amorphous phase of Al3O3N, reaction Al-O + H2O → Al-OH + H-O of one molecule with one Al-O bond, at one 1.85 Å bond picked for a low transition state, with the attacked Al bonded to 4 O and 1 N, and the leaving O to 3 Al at angles of 132° and 139° to the bond / r2SCAN on r2SCAN+rVV10 geometries (remark: barely checked against measurements; a learned potential made the glass; other bonds change too; probably about 0.2 eV too low, to judge by coupled cluster on molecules; the search is unsure in glasses with a metal; includes the molecule's move from another atom, where it may react more easily; a higher saddle may lie on the way) / activation barrier (from the molecule's lowest state beside the bond) 0.17 eV